DFT results

| crystal | symmetry | system | method | remark | hole mass (harmonic mean over directions) [m_e] |
|---|---|---|---|---|---|
| MgLa2TiO6 | P21/c | - | DFT-PBEsol | doubtful | 1.278 |
| SrCaHfSnO6 | F-43m | - | DFT-PBEsol | doubtful | 1.168 |
| AgYS2O8 | Amm2 | - | DFT (LDA) | doubtful | 1.489 |
| Ti2SrBaO6 | P4/mmm | - | DFT-PBEsol | doubtful | 1.111 |
| Al2GaSbAs2 | I-4m2 | - | DFT (LDA) | - | 0.158 |
| TaK2SbO6 | P4/mmm | +1% uniaxial strain parallel to [110] | DFT-r2SCAN | doubtful | 1.225 |
| ordered Sn0.5Si0.5O2 | Cmmm | +1% isotropic strain within the (010) plane | DFT-PBE | - | 1.416 |
| SnHfPb2O6 | R3m | - | DFT-PBE | doubtful | 0.979 |